Simulation summary

Bi2Se [P-3m1]
functional: r2SCAN+rVV10
shear modulus of elasticity: 19 GPa
E-modulus: 50 GPa

Rb3Rh2I9 [P63/mmc]
functional: vdW-DF-cx
net magnetization: 0.00 Bohr magnetons per atom

CsLaTh2O6 [C2/m]
functional: hybrid DFT (HSE06)
net magnetization: 0.00 Bohr magnetons per atom

SiSe [Cmc2_1]
functional: hybrid DFT (HSE06)
computed E_g: 1.45 eV

MgRhO3 [R-3]
functional: DFT (r2SCAN)
E_f: -1.67 eV per atom

AcSBr (010) [Pbca]
functional: r2SCAN+rVV10
E_vac − E_VBM: 6.30 eV

Ru2ZnSn [Fm-3m]
functional: DFT-PBEsol
net magnetization: 0.00 Bohr magnetons per atom

CsTeOF5 [P1]
functional: hybrid DFT (HSE06)
computed smallest direct gap: 5.07 eV
computed E_g^SOC: 5.04 eV

TaMoCN [Pmm2]
functional: DFT (r2SCAN)
mean atomic volume: 10.6 Å³ per atom

Al7P5Se3 [P3m1]
functional: r2SCAN+rVV10
net magnetization: 0.00 Bohr magnetons per atom

Cu2MgSnSe4 [I-42m]
functional: r2SCAN+rVV10
E_f: -0.60 eV per atom

ZnAlAsS [Pca2_1]
functional: hybrid DFT (HSE06)
computed smallest direct gap: 2.99 eV
computed E_g^SOC: 2.91 eV